Simulation summary

[GGA-PBEsol] wurtzite ZnTe (P6₃mc), -1.2% equibiaxial strain in (0001): energy relative to the unstrained cell = 2.925 meV/atom, mean in-plane stress, positive in tension = -1.333 GPa